HSE06 gives a (001)-oriented Ti$_{3}$Sc surface (Pmmn, No. 59) (film 20.9 angstroms in thickness) (remark: doubtful: it includes the strain energy of another functional's geometry) a surface energy of 1.77 J/m².
r2SCAN+rVV10 predicts that a (0001)-oriented Al$_{4}$Ni$_{2}$Co surface (R$\bar{3}$m, No. 166) (film 19.4 angstroms in thickness) has a density of states within about 0.2 eV of the Fermi level of 0.178 states/eV per atom.
PBEsol gives the point defect $\mathrm{Sn_{P}}$ (next to 3 Al and 1 Ga) in AlGa$_{2}$PSb$_{2}$ (P1, No. 1) (1-in-6 replacement) a substitution energy of 1.31 eV.
r²SCAN predicts that the point defect $\mathrm{Li_{Ga}}$ in GaFe$_{6}$Si (P4/mmm, No. 123) (1-in-4 replacement) (remark: doubtful: it includes the strain energy of another functional's geometry) has a substitution energy of 1.35 eV.
HSE06 predicts that a (100)-cut slab of Ag$_{6}$Pt$_{5}$ (~9 Å slab cut parallel to {211} of the cubic parent structure, with Pd occupying the outermost Pt sites) has a work function of 4.67 eV.
HSE06 predicts that a (0001)-oriented NiGeO$_{3}$ surface (R$\bar{3}$, No. 148) (film 18.2 angstroms in thickness) has a calculated band gap of 4.26 eV.
r2SCAN+rVV10 gives a neutral H interstitial in LaInO (P4/nmm) (24-atom cell, from the pure elements) (remark: doubtful: it includes the strain energy of another functional's geometry) a formation energy of -0.18 eV.
LAK gives SrCaTa2N2O4 (Pm) (remark: doubtful: it includes the strain energy of another functional's geometry) an energy of mixing from SrTaNO2 and CaTaNO2 in the Pmc21 structure of 8.878 meV/atom.
r²SCAN gives the point defect $\mathrm{Sn_{Co}}^{0}$ (10-fold site) in SnCoHf (P$\bar{6}$2c, No. 190) (supercell of 36 atoms) a mean outward shift of the defect site's first shell of neighbours of 0.145 Å and a largest shift of a host atom of 0.281 Å.
r2SCAN+D3(BJ)-ATM predicts that SnIn$_{2}$TeO$_{8}$ (Cmmm, No. 65) has a volume of 12.3 Å³ per atom.
PBEsol gives the point defect $\mathrm{V_{Se}}^{0}$ (site 2 of 3) in ZnCd$_{5}$Se$_{3}$Te$_{3}$ (P3m1, No. 156) (36-atom supercell, elemental reference states) a formation energy of 3.07 eV.
HSEsol predicts that the point defect $\mathrm{Mo_{Nb}}$ (site 3 of 3) in Nb$_{5}$Ta$_{7}$ (Cmmm, No. 65) (1-in-10 replacement) has a density of states within about 0.4 eV of the Fermi level of 1.099 states/eV per atom.